Simulation summary

Crystal & System & Method & Remark & Saddle-point energy relative to the isolated reactants [eV] & Ea from the adsorbed state [eV] \\
\hline
bare Ru(0001) & reaction HfCl4 → HfCl4* (between the inhibitors) at a full inhibitor layer of butanal (bound by butanal → C4H7O* + ½ H2; 3.8 per nm²), 1.57 nm² cell & rev-vdW-DF2//r2SCAN+rVV10 & not checked against measurements; the inhibitors move aside, over an unknown barrier; the top may be a constrained point on the way into the layer & -0.26 & 0.16 \\